Simulation summary

rutile SnO2, point defect Pd_{Sn}, charge -1, spin 1/2, about C2h symmetry, nucleus: Sn with 6 O at 2.05 to 2.09 Å, 3.68 Å from the atom with the most spin, mean of 2 alike | r2SCAN on HSE06 geometries (remark: rough, as it's sensitive to the k-mesh; the isotropic part lacks core polarization) | a_iso(¹¹⁹Sn): -34.8 MHz | anisotropic ¹¹⁹Sn hyperfine coupling constant b (A∥ = a + 2b): -1.01 MHz